First-principles data

- an O vacancy with added 2 F near the interface of SiO2 on Si0.75Ge0.25(001) strained to Si, 5.6 Å into the amorphous SiO2 from interface 1: HSE (remark: one site in one model; its depth differs with its charge; not checked against measurements) binding energy (positive if bound) relative to 2 separate atoms of interstitial F 5.3 Å into the amorphous SiO2 (Fermi level at the VBM of Si0.75Ge0.25) 5.61 eV, binding energy (positive if bound) relative to 2 separate atoms of interstitial F 5.3 Å into the amorphous SiO2 (Fermi level at mid-gap of Si0.75Ge0.25) 4.70 eV, binding energy (positive if bound) relative to 2 separate atoms of interstitial F 5.3 Å into the amorphous SiO2 (Fermi level at the CBM of Si0.75Ge0.25) 3.78 eV